compound, space group, system, theory, result, experimental value
Tl2CuBrF3, Aea2, -, r²SCAN, calculated density 6.78 g/cm3; energy relative to competing phases 65 meV per atom; energy of cohesion 3.30 eV per atom, -
dichromium nitride, "Pnnm, orthorhombic", spin-restricted, GGA-PBE, calculated density 6.82 g/cm3; energy of cohesion 4.89 eV per atom; D(E_F) 1.05 per eV per atom, "Cr2N (hexagonal, P-31m): density 6.51 g/cm³ (theoretical), cohesive energy 4.78 eV per atom (atomization enthalpy at 298 K, thermochemical cycle)"
Mg3S2Te, "Imm2, orthorhombic", -, r²SCAN+rVV10, calculated density 2.86 g/cm3; energy relative to competing phases 68 meV per atom; energy of cohesion 3.75 eV per atom, -
Cs2InPaO5 (cesium indium protactinium oxide), "Imma, orthorhombic", -, r²SCAN, calculated density 6.71 g/cm3; energy relative to competing phases 76 meV per atom; energy of cohesion 5.21 eV per atom, -
NaBaCo2O4 (sodium barium cobalt oxide), "I-4, tetragonal", -, r²SCAN+U, calculated density 5.02 g/cm3; energy relative to competing phases 54 meV per atom, -
Cs2Sn2Se5 (cesium tin selenide), "C2, monoclinic", -, r²SCAN+rVV10, calculated density 4.81 g/cm3; energy relative to competing phases 23 meV per atom; energy of cohesion 3.32 eV per atom, -
ScFe2Ga intermetallic, "I4/mmm, tetragonal", -, r²SCAN, calculated density 6.36 g/cm3; energy relative to competing phases 245 meV per atom; energy of cohesion 4.15 eV per atom; D(E_F) 0.55 per eV per atom, -
Cs2CuPdCl5 (cesium copper palladium chloride), "P4/mmm, tetragonal", -, r²SCAN+rVV10, calculated density 4.28 g/cm3; energy relative to competing phases 25 meV per atom; energy of cohesion 3.32 eV per atom, -
H2OSrV, "I4/mcm, tetragonal", -, r²SCAN, calculated density 4.59 g/cm3; energy relative to competing phases -3 meV per atom; energy of cohesion 4.20 eV per atom, -
MgFe2Ge2 (magnesium iron germanide), "I4/mmm, tetragonal", -, r²SCAN, calculated density 6.05 g/cm3; energy of cohesion 3.76 eV per atom; D(E_F) 0.416 per eV per atom, -
Ac2I2O4Th, "I4/mmm, tetragonal", -, r²SCAN+rVV10, calculated density 7.93 g/cm3; energy relative to competing phases 42 meV per atom; energy of cohesion 6.59 eV per atom, -
CaCo3C (calcium cobalt carbide), "Pm-3m, cubic", -, r²SCAN, calculated density 6.32 g/cm3; energy relative to competing phases 310 meV per atom; energy of cohesion 4.56 eV per atom; D(E_F) 0.42 per eV per atom, -